Calculated properties

BLYP gives TiCo7 [Fm-3m] (remark: doubtful) a formation energy of -0.09 eV per atom.
HSE06 predicts that Cd2Mg3ZnSe6 [P1] has an electron effective mass of 0.17 electron masses.
HSE06 gives AgCu2PS4 [I-42m] a computed band gap of 2.56 eV.
DD-PBE0 predicts that Ba2CdH6 [P-3m1] (at the lattice parameters of Ba2MgH6) has a computed smallest direct gap of 2.756 eV.
PBEsol+DMFT gives Co2MnSb [Fm-3m] (on the lattice of Co2MnGa) a largest lasting moment of a d shell in the paramagnet of 3.292 μB and a largest instantaneous moment of a d shell of 3.479 μB.
PET-MAD-S 1.6 (machine-learned potential) predicts that HfTiAu2 [P4mm] has a volume of 18.1 Å³ per atom.
WC gives ZrTe [P-6m2] (uniaxial strain ε = +1.5% along [11-20]) (remark: without LO-TO splitting) a highest zone-center phonon of 203 cm⁻¹.
PBEsol predicts that VTaNbIr [F-43m] has a volume of 15.3 Å³ per atom.
r²SCAN predicts that SnGe7 [I-42m] has a lattice constant a of 5.793 Å, a lattice constant c of 11.57 Å, a density of 5.366 g/cm³ and a mean distance to the nearest neighbour of 2.482 Å.
r²SCAN predicts that Cd4MgS4Se [R3m] (under biaxial strain of +0.8% in the (11-20) plane) (remark: without LO-TO splitting) has a highest zone-center phonon of 363 cm⁻¹.
revTPSS gives Na2GeBr4 [Cmmm] a computed band gap of 2.94 eV.
PET-OMAD-S+D3(BJ) (machine-learned potential) predicts that InGaSSe [P3m1] (under biaxial strain of -1.5% in the (0001) plane) has an energy relative to the unstrained cell of 3.649 meV/atom and a mean in-plane stress, positive in tension of -1.705 GPa.